Simulation summary

* YSc3Rh4 (space group R-3m): r2SCAN N(EF) 0.32 per eV per atom
* Ca2Fe3O8 (space group P-1): r2SCAN+U ΔE to next VB (same spin) 0.27 eV
* KWO(P2O7) (space group P21/c): r2SCAN+U 46 component of the elastic stiffness tensor in Voigt notation 0.4 GPa
* C15H10N4 (space group P-1): r2SCAN+rVV10 minimum carbon–hydrogen bond distance d_min 1.08 Å, minimum carbon–nitrogen bond distance d_min 1.16 Å, nearest-neighbour C–C distance 1.22 Å
* ErRhGe (space group Pnma): r2SCAN interband imaginary permittivity ε″ at 0.5 eV 38, interband imaginary permittivity ε″ at 0.75 eV 34, interband imaginary permittivity ε″ at 1 eV 29, interband imaginary permittivity ε″ at 1.25 eV 24, interband imaginary permittivity ε″ at 1.5 eV 19, interband imaginary permittivity ε″ at 2 eV 13
* AuAsOS (space group P21): r2SCAN incompressibility 14 GPa
* Fr2LiAlBi2 (space group Ibam): r2SCAN+rVV10 volume 37.2 Å³/atom
* Ag3Au4In (space group I4/mmm): r2SCAN Fermi-level DOS including spin-orbit effects 0.26 per eV per atom